Computed values

gaseous CI, name: iodomethylidyne radical by PBE0-D3(BJ)//ωB97X-D3(BJ) (remark: not checked against measurements) => vertical ionization energy 8.84 eV, vertical electron affinity 1.57 eV, adiabatic electron affinity 1.81 eV, anion vertical detachment energy 2.06 eV
H-loss channel forming Nb(O)H₂⁻ in DEA to gaseous Nb(O)H₃ by r2SCAN-D4//ωB97X-D3(BJ) (remark: not checked against measurements) => thermochemical threshold energy at 0 K 1.43 eV
wurtzite AlN with Er on 16.7% of the cation sites, stress-free, one quasi-random Al40Er8N48 cell by GGA-PBEsol (remark: the same calculation in r2SCAN+rVV10 missed its lab check) => optical permittivity perpendicular to c 5.11, optical permittivity along c 5.30
elemental silicon-I, C_Si–S_Si complex, charge +1, spin 1/2, about C3v symmetry, nucleus: Si with 4 Si at 2.35 to 2.36 Å, 4.01 Å from the atom with the most spin, mean of 3 alike by PBEsol on HSE06 geometries (remark: sensitive to the k-mesh) => net spin on the atom (in its Voronoi cell) 0.005 electrons
the reaction Ru(CH2CHCHCH2)(PhEt)* + O* → Ru(cyclo[C(CHCH3)CHCHCHCHCH])(CH2CHCHCH2)* + OH* on Ru(10-11), PhEt: ethylbenzene by harmonic transition-state theory on r2SCAN+rVV10//rev-vdW-DF2 (remark: the same calculation in rev-vdW-DF2 missed its lab check on barriers; a bond is so stretched that an adsorbate may be little more than its pieces; the barrier may be far too high, as the path may not begin at the reactant's lowest pose) => log10 of the backward rate constant in s⁻¹ (300 °C, per site at unit coverages) -0.7
Sr-doped m-HfO₂ (P21/c), 3.12 cat% Sr, with 1.56% compensating O vacancies, Hf₃₁SrO₆₃ SQS supercell, one configuration, matched to the polar phase's (111) plane at -1% biaxial strain, own lowest-energy orientation by r2SCAN+rVV10 (remark: the monoclinic phase is strongly distorted) => volume per cation site 34.71 Å³, mean in-plane stress (positive if tensile) -0.6 GPa
clean W(110), W(CO)6 adsorbed, cell footprint 1.13 nm², gas pressure set to 10 Pa by transition-state theory on rev-vdW-DF2//r2SCAN+rVV10 (remark: this method missed its lab check on desorption; the adsorbed molecule has a nearly broken bond) => log10 of the equilibrium fractional coverage by the intact molecule, ignoring reactions (250 °C) 0.0
gas-phase reaction AlMe2(nBu) → AlHMe2 + C4H8, C4H8: 1-butene by r2SCAN-D4//PBE0-D3(BJ) (remark: not checked against measurements) => reaction enthalpy at 298 K 121.1 kJ/mol